ruthenium (0001) surface with adsorbed NH3, 1.02 nm² of surface per periodic cell; rev-vdW-DF2; mean adsorption energy per adsorbate (negative if bound) (1.0 per nm²) -1.19 eV; mean adsorption energy per adsorbate (negative if bound) (2.0 per nm²) -1.11 eV; mean adsorption energy per adsorbate (negative if bound) (2.9 per nm²) -1.05 eV; mean adsorption energy per adsorbate (negative if bound) (3.9 per nm²) -1.00 eV; mean adsorption energy per adsorbate (negative if bound) (4.9 per nm²) -0.87 eV; mean adsorption energy per adsorbate (negative if bound) (5.9 per nm²) -0.79 eV
pristine (010) facet of Pnma NiSi (smallest lattice constant b), S atom (bonded to H and C, and to Ni of the surface) of intact adsorbed MeSH, surface concentration Γ = 0.89 nm⁻²; RPBE ΔSCF on r2SCAN+rVV10 geometries (remark: not checked against measurements; the thin slab distorts; the surface is metastable, as it has a lower form; at best metastable, as a reacted form is lower); core-level S 2p3/2 binding-energy shift (relative to S bonded to H and C in gaseous MeSH, after adding the adsorbate-free surface's work function) -1.05 eV
the 180° domain wall on (10-10) in wurtzite SiC, the zigzag inversion boundary IDB*; r2SCAN+rVV10 (remark: this method missed its lab check); expansion across the wall 3 pm
gas-phase dissociation ZnHPh⁻ → ZnPh + H⁻; ωB97M-V//ωB97X-D3(BJ) (remark: not checked against measurements; the ion is at best metastable); dissociation energy at 0 K 2.41 eV
(21-30)-plane 180° domain wall of wz-Al0.750Sc0.250N, kinked IDB*, kink spacing 2½ cells, migrating by kink motion, single random configuration of 216 sites; r2SCAN+rVV10; mean bond length of Al (inside a domain) 1.906 Å; mean bond length of Sc (inside a domain) 2.063 Å; mean bond length of Al (at the wall) 1.903 Å; mean bond length of Sc (at the wall) 2.057 Å
Bi(OtBu)3 adsorbed on bare Cu(111), molecular adsorbate, areal density 0.67 nm⁻²; r2SCAN+rVV10; shortest bond from adsorbate Bi to surface Cu 2.53 Å; shortest bond from adsorbate O to surface Cu 2.02 Å; largest change in Bi-O bond length on adsorption 0.266 Å
amorphous InGaZnO4 quenched at 3 K/ps, O atom (bonded to 2 In, 1 Ga and 1 Zn; 3.03 Å from the defect) at an O vacancy holding one H (charge -1; as H on metal; the missing O was bonded to 1 In, 1 Ga and 2 Zn; nearest metals Ga at 1.7 Å, Zn at 1.9 Å, In at 2.4 Å, Zn at 2.5 Å and Ga at 3.5 Å); r²SCAN (remark: not checked against measurements; a learned potential made the glass; it may ionize in a larger cell; metals trap two of the electrons, and in HSE06 such forms are almost never as stable as charge +1; without the cell's charged background, about 0.2 eV higher per unit of positive charge; with the core hole its sign may differ); initial-state O 1s binding-energy shift (relative to its element's mean in the defect-free film) -0.08 eV; initial-state O 1s binding-energy shift (relative to the same atom without the defect) -0.39 eV
amorphous In-Ga-Zn-O (In:Ga:Zn = 2:2:1), H atom (neighbours Zn at 1.76 Å (which has 5 O), In at 1.83 Å (5 O); nearest O at 2.23 and 2.40 Å) at interstitial H (charge -1; as H on metal; nearest metals Zn at 1.8 Å, In at 1.8 Å, Ga at 2.5 Å, Ga at 3.1 Å and In at 3.2 Å); LAK on r2SCAN geometries (remark: such values missed their lab check, which had only other elements; a learned potential made the glass; usually not the lowest form at this charge); quadrupole coupling C_Q of ²H 0.053 MHz; field-gradient asymmetry η 0.63
gas-phase reaction Zr(NMe2)3(Me-amd) → Zr(NMe2)2(Me-amd) + NMe2, Me-amd: N,N'-dimethylacetamidinato; a collision-limit estimate on ωB97M(2)//PBE0-D3(BJ) (remark: not checked against measurements); log10 of an upper bound on the high-pressure rate constant in s⁻¹ (200 °C) -19.4; log10 of an upper bound on the high-pressure rate constant in s⁻¹ (300 °C) -12.5; log10 of an upper bound on the high-pressure rate constant in s⁻¹ (400 °C) -7.7
gas-phase dissociation SiCpF2 → SiCpF + F; CCSD(T)//ωB97X-D3(BJ) (remark: not checked against measurements); bond dissociation energy at 0 K 4.38 eV
an isolated pair of neutral Cu atoms, lowest electronic state found, spin-unrestricted; scalar-relativistic MP2 (remark: less sure, as one determinant describes the pair poorly; unlike r2SCAN's); net number of unpaired spins (1.2 Å apart) 2
amorphous HfO2 surface bearing 6.7 OH groups per nm², reaction O-H* + Hf(MeCp)2Me(OMe) → O-Hf(MeCp)2(OMe)* + CH4 (Hf(MeCp)2Me(OMe) = methoxo(methyl)bis(methylcyclopentadienyl)hafnium) at a full inhibitor layer of (dimethylamino)trimethylsilane (bound by SiMe3(NMe2) + H* → SiC3H9* + C2H7N; 2.5 per nm²), less one molecule per cell,, cell footprint 1.19 nm²; r2SCAN+rVV10 (remark: not checked against measurements; a spectator ligand has slipped on or left its metal; one patch of a glass that a learned potential made; the separated products may be too high); reaction energy (from the separated reactants to the separated products) -1.10 eV
amorphous SiO2 with 1.4 × 10¹⁴ free OH groups/cm², etch step (*O)3SiF + H2O(g) → (*O)2SiF(OH) + *OH (H2O breaking the Si-O back bond), cleavage of the 1.66 Å bond of the Si initially coordinated by F at 1.58 Å and O at 1.62, 1.64 and 1.66 Å, cell area 1.45 nm²; RPBE//r2SCAN+rVV10 (remark: not checked against measurements; one patch of a glass that a learned potential made; one site of one small amorphous model; the surface is metastable, as it has a lower form); adsorption energy before reaction (negative if bound) -0.06 eV; reaction energy (from the separated reactants to the product) -1.02 eV; reaction energy (from the separated reactants to the product, at the best site found) -1.02 eV
reaction NH3* + F* → NH2* + HF* on Al-terminated θ-CuAl2(001); rev-vdW-DF2 (remark: not checked against measurements); reaction energy (each species adsorbed separately) 1.21 eV
gas-phase electron-impact dissociative ionization e + HfF2(NH3) → HfF(NH3)⁺ + F + 2e; r2SCAN-D4//ωB97X-D3(BJ) (remark: not checked against measurements; the spin-orbit correction may lower a closed shell slightly too much); thermochemical threshold energy at 0 K 12.64 eV
Hf2Si [#140], carbon at an interstitial site; r²SCAN; relaxation volume (192-site supercell) 10.0 Å³; distance from the defect atom to the nearest Hf atom 2.08 Å
the gas-phase dissociation CHCl3 → CCl3 + H; PBE0-D3(BJ)//ωB97X-D3(BJ) (remark: not checked against measurements); bond dissociation energy at 0 K 3.74 eV
amorphous In-Ga-Zn-O (In:Ga:Zn = 5:1:6), Zn atom (neighbours O at 1.90, 1.92 and 1.92 Å; nearest metal In at 2.73 Å; 1.96 Å from the defect) at an O vacancy (charge +1; the missing O was bonded to 2 In and 2 Zn; nearest metals Zn at 2.0 Å, In at 2.0 Å, In at 2.1 Å, Zn at 2.2 Å and Zn at 3.1 Å); HSE06 on r2SCAN geometries (remark: a learned potential made the glass; it may ionize in a larger cell; this form is never the stable one in HSE06); net s spin on the atom (in its PAW sphere) 0.038 electrons; net p spin on the atom (in its PAW sphere) 0.049 electrons; net d spin on the atom (in its PAW sphere) 0.009 electrons
clean W(110) surface, reaction [C4H9N]H* + Hf(NMe2)4 → [C4H9N]Hf(NMe2)3* + HNMe2 (Hf(NMe2)4 = tetrakis(dimethylamido)hafnium) at a full inhibitor layer of butylamine (bound by BuNH2 → C4H10N* + ½ H2; 6.1 per nm²), less one molecule per cell,, cell footprint 1.48 nm²; rev-vdW-DF2//r2SCAN+rVV10 (remark: not checked against measurements; from a constrained structure, not a true saddle); transition-state energy (relative to the separated reactants) 6.94 eV; activation barrier (from the adsorbed state) 7.46 eV
Si-I, substitutional tellurium impurity adjacent to a substitutional gold impurity, spin magnetic moments of 2 and 1 μB in charge states +1 and 0, respectively; HISS (remark: the spin is unsure; such values missed their lab check); relaxation energy (charge +1, from the geometry of charge 0) 0.18 eV; Huang Rhys factor (charge +1, from the geometry of charge 0) 12; effective phonon energy (charge +1, along the +1/0 configuration coordinate) 16 meV; relaxation energy (charge 0, from the geometry of charge +1) 0.17 eV; Huang Rhys factor (charge 0, from the geometry of charge +1) 11; effective phonon energy (charge 0, along the +1/0 configuration coordinate) 15 meV
gas-phase DEA channel Ge(SH)4 + e⁻ → Ge(SH)3 + SH⁻; r2SCAN-D4//ωB97X-D3(BJ) (remark: not checked against measurements); thermochemical threshold energy at 0 K 0.71 eV
solid Zn2(C6H14NO)2(Et)2 (C6H14NO has SMILES CC([O-])CCN(C)C), molecular solid crystallizing in P-1, primitive cell containing 2 formula units; r2SCAN+rVV10//rev-vdW-DF2 (remark: the same calculation in rev-vdW-DF2 missed its lab check on differences between like compounds; melting and decomposition are ignored; the volume may be wrong, to judge by measurements); log10 of the vapor pressure in Pa (25 °C) -6.4; log10 of the vapor pressure in Pa (125 °C) -0.3; log10 of the vapor pressure in Pa (175 °C) 1.8; log10 of the vapor pressure in Pa (225 °C) 3.4; sublimation temperature at a vapor pressure of 1 Torr 459 K
reaction Co(acac)3(g) + SiH3N(CH3)2(g) → CoSi(s) + 2 CH2CCHCCH(g) + HCN(g) + 6 CO(g) + 21/2 H2(g), acac: acetylacetonate; r2SCAN+rVV10//rev-vdW-DF2 (remark: this method missed its lab check, putting depositions too far uphill); electronic reaction energy 21.94 eV; reaction free energy with each gas at 1 bar (200 °C) 7.12 eV; reaction free energy with each gas at 1 bar (300 °C) 4.59 eV; reaction free energy with each gas at 1 bar (400 °C) 2.05 eV
fcc Ag; r2SCAN + Boltzmann transport; phonon-limited resistivity at 295 K 1.73 μΩ cm; phonon-limited resistivity at 373 K 2.21 μΩ cm; phonon-limited resistivity at 673 K 4.02 μΩ cm
amorphous In-Ga-Zn-O (In:Ga:Zn = 1:1:4), O atom (bonded to 2 In and 1 Zn at 1.88 to 2.06 Å), non-defective cell, melt-quench realization 3; LAK on r2SCAN geometries (remark: such values missed their lab check; a learned potential made the glass); quadrupole coupling C_Q of ¹⁷O 2.97 MHz
BCC Mo(110)/BCC Mo(110) contact with a cubic (B1) ZrN(001) interlayer 4 atomic layers thick, layers named in order from the bottom, domain matching 6:4:6 in surface cells, strain within 2%, close-packed rows offset in azimuth by 11° then 11° relative to the preceding layer; PBEsol (remark: the same calculation in r2SCAN missed its lab check; an idealized interface); work of adhesion (between the ZrN and the upper Mo) 2.52 J/m²
Si2N2O [#36], hydrogen at an interstitial site adjacent to boron incorporated on the silicon sublattice, charge -1, spin 1/2, about C1 symmetry, nucleus: Si with 1 O at 1.64 Å and 3 N at 1.71 to 1.74 Å, 2.82 Å from the atom with the most spin; HSE06 (remark: this charge is never the stable one; the isotropic part lacks core polarization); isotropic ²⁹Si hyperfine coupling a -2.17 MHz; axial ²⁹Si hyperfine coupling b (A∥ = a + 2b) -0.49 MHz
TS of the protolysis SiH2Cl2(g) + HCOOH(g) → SiHCl2OCHO(g) + H2(g), singlet PES; ωB97X-D3(BJ); magnitude of the imaginary frequency 924 cm-1; Si-H distance (additional bond between the two reactants) 2.26 Å; Si-H Mayer bond order (additional bond between the two reactants) 0.14; total Hirshfeld charge on the first reactant's atoms -0.15 e
gas-phase dissociation GeCl2(OMe) → GeCl2 + OCH3; r2SCAN-D4//ωB97X-D3(BJ) (remark: not checked against measurements); bond dissociation energy at 0 K 1.70 eV
surface-bound SiI3CH3 on silicon-terminated tetragonal MoSi2(112); r2SCAN+rVV10//rev-vdW-DF2 (remark: the same calculation in rev-vdW-DF2 missed its lab check); adsorption energy (negative if bound) -0.79 eV; formation energy (against CH4(g), SiH4(g), HI(g) and H2(g)) -2.82 eV
Cu5Sn2Te7 [#5], r2SCAN-optimized geometry with lattice parameters b < c < a; PBEsol + Boltzmann transport with a constant mean free path (remark: the same calculation in r2SCAN missed its lab check; without dispersion, so weakly bound layers or chains may lie too far apart); apparent carrier density from the size of the mean Hall coefficient at 295 K 0.411 ×10²² cm⁻³; Hall mobility at 295 K per nm of mean free path 3.53 cm²/(V s)
CdTe [#216], Hg on Cd's site at the intrinsic stacking fault on (111), charge state 0; r²SCAN (remark: not checked against measurements); segregation energy (on the site nearest the fault plane, negative if bound) 0.005 eV; segregation energy (on the lowest site near the fault, negative if bound) 0.002 eV; change in the fault energy per 1% of sites (estimated for a dilute random solution) 0.1 mJ/m²